DFT results

HfFeNO (space group R3m) / GGA-PBE / calculated Eg 0.00 eV
MoSTe (space group P3m1) / PBE+D3(BJ) / calculated Eg 0.00 eV